Simulation summary

HSE06+SOC run on ZnGa2Te4 (P-42m), holes finished: Seebeck coefficient α for a doping density of 1e+18/cm³ at 900 K = 633 μV/K, Seebeck coefficient α for a doping density of 1e+19/cm³ at 900 K = 448 μV/K, Seebeck coefficient α for a doping density of 1e+20/cm³ at 900 K = 258 μV/K, Seebeck coefficient α for a doping density of 1e+21/cm³ at 900 K = 109 μV/K
HSE06+SOC run on Ag3Rh(PO4)2 (C2/m), electrons finished: Seebeck coefficient α for a doping density of 1e+18/cm³ at 900 K = -646 μV/K, Seebeck coefficient α for a doping density of 1e+19/cm³ at 900 K = -450 μV/K, Seebeck coefficient α for a doping density of 1e+20/cm³ at 900 K = -270 μV/K, Seebeck coefficient α for a doping density of 1e+21/cm³ at 900 K = -138 μV/K
r²SCAN+rVV10 run on BaSr2MnSe4 (Cmcm) (remark: has imaginary modes) finished: minimum phonon frequency (negative if imaginary) = -37 cm^-1, largest phonon frequency in the Brillouin zone = 252 cm^-1, maximum ωLO(Γ) = 252 cm^-1
r²SCAN+U run on MnTiO3 (Pnma) finished: Ti–O nearest-neighbor distance = 1.96 angstrom, Mn–O nearest-neighbor distance = 2.12 angstrom
DFT (r2SCAN) run on CaAl2O4 (P21/m), T = 600 K finished: wavenumber below which vibrational modes carry 50% of the heat current = 123 cm^-1, wavenumber below which vibrational modes carry 90% of the heat current = 432 cm^-1
DFT (r2SCAN) run on IrSiSe (P21/c) finished: ε(0) = 18.6
DFT (r2SCAN) run on La2Si3O9 (C2/m) finished: wavenumber of the most intense infrared band = 753 cm^-1, intensity of the strongest infrared line = 1040 km/mol, total infrared intensity = 12782 km/mol, max. polar LO freq. = 1094 cm^-1
DFT (r2SCAN) run on PtTe2 (P-3m1) finished: temperature coefficient of resistivity at 300 K = 0.35 % per K, specific electrical resistance at 77 K = 6.4 μΩ·cm, resistivity of a 8 nm nanowire along the most favorable of the three axes at 300 K = 63 μΩ·cm, current-weighted carrier mean free path ℓ (300 K) = 8.4 nm, Drude relaxation time at 300 K = 12 fs, electronic thermal conductivity from the Wiedemann–Franz law at 300 K = 22 W/(m K)